DFT results

1. MoMn5C2 (space group Cmmm), (100) surface: r²SCAN work function 4.6 eV
2. Nb2SeS2 (space group P1, no. 1): r²SCAN+rVV10 formation energy -1.2 eV per atom
3. AlGa5In4Cu10S20 (space group I-4, no. 82), carriers: electrons: HSE06 with spin-orbit coupling where it matters, at 300 K density-of-states mass of the electrons in HSE06 0.19 mₑ
4. Mg3ZrB6O14 (space group Cm): r²SCAN formation energy -2.9 eV per atom
5. ZrPdCa2O6 (space group P21/c, no. 14): r²SCAN volume 12 Å³ per atom
6. NiHf2N3 (space group C2/m): r²SCAN (remark: the magnetic order is undecided) net magnetic moment 0.2 μB per atom
7. Pd3Cu2Te4 (space group P-3m1, no. 164): r²SCAN+rVV10 formation energy -0.2 eV per atom
8. NbBa3O6 (space group P1, no. 1): r²SCAN density 5.70 g/cm³, energy above competing phases 93 meV/atom, cohesive energy 5.82 eV/atom
9. SnPdFeGeS4 (space group P21, no. 4): r²SCAN+rVV10 volume 18 Å³ per atom
10. Co3O5Te (space group P-1, no. 2): r²SCAN+U+rVV10 calculated least direct gap 1.65 eV
11. CoPr2O4 (space group Cmce, no. 64), u: 6.0, double counting: following, kelvin: 600: PBEsol+DMFT at 600 K with U = 6 eV, paramagnetic (remark: 4f levels left out; 4f moments left out) paramagnet's gap by DMFT 1.3 eV, paramagnet's largest lasting local moment along one axis by DMFT 2.77 μB, largest instantaneous local moment along one axis by DMFT 2.82 μB
12. RuCaO5 (space group P-1, no. 2): r²SCAN formation energy -1.5 eV per atom